Computed values

Q: What does HSE06 give for F on O's site next to Nb on Hf's site in monoclinic HfO2 (space group P21/c) (charge +1, spin 1/2, on the O site with 3 Hf at a mean 2.08 Å, about C1 symmetry, nucleus: Hf with 7 O at 2.04 to 2.25 Å, 3.56 Å from the atom with the most spin) (remark: hardly checked against measurements for such a metal; the isotropic part lacks core polarization)?
A: The smallest-magnitude principal value of the ¹⁷⁷Hf hyperfine tensor is 7.60 MHz, the ¹⁷⁷Hf A-tensor eigenvalue of intermediate magnitude is 8.23 MHz and the ¹⁷⁷Hf principal hyperfine coupling constant (largest in magnitude) is 9.23 MHz.